First-principles data

cubic K7NaS4 [P-43m, cubic] by r2SCAN+D4 (remark: doubtful: it includes the strain energy of another functional's geometry) => mixing energy relative to Na2S and K2S in the Fm-3m structure 22.24 meV per atom